With PBEsol (partly with r²SCAN force constants) + T-matrix and Boltzmann transport, we obtain for vanadium at the indium position in bixbyite In2O3 in Ia-3, No. 206 (In position of site symmetry C2, defect charge +2, defect density 1E20/cm³, electron-phonon scattering not included) (remark: the same calculation in r2SCAN missed its lab check on dopants that give free carriers; the defect's scattering is probably a little low) a mean phonon-defect scattering rate (0.5 THz) of 0.066 ns⁻¹, a mean phonon-defect scattering rate (1 THz) of 0.99 ns⁻¹, a mean phonon-defect scattering rate (1.5 THz) of 4.8 ns⁻¹, a mean phonon-defect scattering rate (2 THz) of 18 ns⁻¹, a mean phonon-defect scattering rate (3 THz) of 100 ns⁻¹ and a mean phonon-defect scattering rate (4 THz) of 100 ns⁻¹.
Calculations on an O atom (bonded to 2 In and 2 Ga; 3.02 Å from the defect) at an O vacancy holding one H (charge +1; as H on metal; the missing O was bonded to 4 Ga; nearest metals Ga at 1.8 Å, Ga at 2.0 Å, Ga at 2.2 Å, Ga at 2.2 Å and Ga at 3.3 Å) in amorphous In-Ga oxide (In:Ga = 1:2) with r2SCAN meta-GGA (remark: such values missed their lab check; a learned potential made the glass) yield a quadrupole coupling C_Q of ¹⁷O of -1.76 MHz and a field-gradient asymmetry η of 0.47.
Calculations on diffusion of O along the (10-13)[1-210] symmetric tilt GB in hcp Ru with DFT (PBEsol) (remark: the same calculation in r2SCAN missed its lab check) yield an activation energy including any defect formation (along [1-210]) of 0.61 eV, an activation energy including any defect formation (along [30-3-2]) of 2.09 eV, an activation energy in the easiest direction minus the bulk's of -0.43 eV and an activation energy in the easiest direction minus the bulk's, plus the segregation energy of -1.59 eV.
Calculations on a free-standing 0.8 nm thick (110) film of cubic CoAl in Pm-3m, No. 221 (4-atomic-layer slab, ordered N adsorption on the top side at a coverage of 8.9 × 10¹⁴ atoms/cm², conduction along [001] at 300 K) with DFT (PBEsol) (remark: not checked against measurements; the adsorbed layer is unstable against desorbing as molecules) yield a ballistic conductance per width (Fermi level shifted by -0.2 eV) of 7.19 G₀/nm, a ballistic conductance per width (Fermi level shifted by -0.1 eV) of 4.47 G₀/nm, a ballistic conductance per width (Fermi level shifted by +0.1 eV) of 5.75 G₀/nm and a ballistic conductance per width (Fermi level shifted by +0.2 eV) of 5.56 G₀/nm.